DFT results

P212121 KAs(010) on I41/amd ZrSiO4(100) by r2SCAN+rVV10 with HSE06 band edges => VBO (KAs − ZrSiO4) 4.87 eV, CBO (KAs − ZrSiO4) -0.275 eV
SrHCl(001) covered by Sb2S3(100) by r2SCAN+rVV10 with HSE06 band edges => VBO (Sb2S3 − SrHCl) 1.12 eV, CBO (Sb2S3 − SrHCl) -2.13 eV
TlBr(110) covered by MoO3(100) by r2SCAN+rVV10 with HSE06 band edges => VBO (MoO3 − TlBr) -3.16 eV, CBO (MoO3 − TlBr) -1.81 eV
cubic GeTe(100) covered by TiO2(100) (P42/mnm) by r2SCAN+rVV10 with HSE06 band edges => VBO (TiO2 − GeTe) -3.28 eV, CBO (TiO2 − GeTe) -0.185 eV
InGaSb2(100) [zincblende (110)] covered by BeSiN2(010) by r2SCAN+rVV10 with HSE06 band edges => VBO (BeSiN2 − InGaSb2) -2.75 eV, CBO (BeSiN2 − InGaSb2) 3.64 eV
La2SiO5(010) covered by MgF2(100) by r2SCAN+rVV10 with HSE06 band edges => VBO (MgF2 − La2SiO5) -4.07 eV, CBO (MgF2 − La2SiO5) -0.679 eV
BaNiF6(11-20) covered by BaTiF6(11-20) by r2SCAN+rVV10 with HSE06 band edges => VBO (BaTiF6 − BaNiF6) -0.0659 eV, CBO (BaTiF6 − BaNiF6) 2.59 eV
CuGaSe2(110) covered by Ba3V2O8(01-12) by r2SCAN+rVV10 with HSE06 band edges => VBO (Ba3V2O8 − CuGaSe2) -3.31 eV, CBO (Ba3V2O8 − CuGaSe2) 0.664 eV
tetragonal GeO2(100) covered by Sb2Te2Se(0001) by r2SCAN+rVV10 with HSE06 band edges => VBO (Sb2Te2Se − GeO2) 4.10 eV, CBO (Sb2Te2Se − GeO2) 0.562 eV
NiO(100) covered by monoclinic Ga2O3(100) by r2SCAN+rVV10 with HSE06 band edges => VBO (Ga2O3 − NiO) -1.71 eV, CBO (Ga2O3 − NiO) -2.17 eV
AlGaN2(010) [wurtzite (10-10)] covered by AlN(10-10) by r2SCAN+rVV10 with HSE06 band edges => VBO (AlN − AlGaN2) -0.450 eV, CBO (AlN − AlGaN2) 0.805 eV
CuInSe2(101) covered by tetragonal GeO2(110) by r2SCAN+rVV10 with HSE06 band edges => VBO (GeO2 − CuInSe2) -2.91 eV, CBO (GeO2 − CuInSe2) 0.101 eV
BiCuS2(001) covered by Ba2Bi2O5(100) by r2SCAN+rVV10 with HSE06 band edges => VBO (Ba2Bi2O5 − BiCuS2) -0.386 eV, CBO (Ba2Bi2O5 − BiCuS2) 1.14 eV
cubic HfO2(111) covered by KCl(100) by r2SCAN+rVV10 with HSE06 band edges => VBO (KCl − HfO2) -0.491 eV, CBO (KCl − HfO2) 0.670 eV
Dy2O2Te(102) covered by SrCaGe(001) by r2SCAN+rVV10 with HSE06 band edges (remark: 4f levels left out) => VBO (SrCaGe − Dy2O2Te) 1.52 eV, CBO (SrCaGe − Dy2O2Te) 0.712 eV
HgI2(001) covered by Cu2HgSiTe4(001) by r2SCAN+rVV10 with HSE06 band edges => VBO (Cu2HgSiTe4 − HgI2) 1.69 eV, CBO (Cu2HgSiTe4 − HgI2) 0.612 eV